Calculated properties

trigonal BaInIrO₆ (#149) | r2SCAN | principal EFG component V_zz at the Ir site 13.8 ×10²¹ V/m² | quadrupole asymmetry parameter for iridium 0.83 | Ir quadrupolar coupling constant C_Q (absolute value) 272 MHz | frequency of the uppermost Ir NQR line 151 MHz
rhombohedral Li₄Pu₃S₈ (#166) | r2SCAN | calculated direct gap E_g^dir 0.71 eV